DFT results

| Crystal | Symmetry | Functional | Result |
|---|---|---|---|
| Ti<sub>3</sub>ReO | Cmcm | DFT-r2SCAN | density 8.40 g/cm³; cohesive energy 6.16 eV/atom; states at Fermi level 0.936 per eV per atom |
| Sc<sub>4</sub>InN<sub>5</sub> | I4/m | DFT-r2SCAN | volume 11.6 Å³ per atom |
| HfZrGeO6 | P321 | DFT-HSE06 | theoretical band gap 5.11 eV |
| K<sub>2</sub>Pt<sub>8</sub>P | Amm2 | DFT-r2SCAN | bulk modulus 146 GPa |